Simulation summary

compound	space group	method	elastic-constant Debye temperature T_D [K]
tetragonal CrLu₂O₆	I4̄2m, #121	DFT-PBEsol	340.9
tetragonal AgPd₂W	P4/mmm, #123	DFT-PBEsol	327.2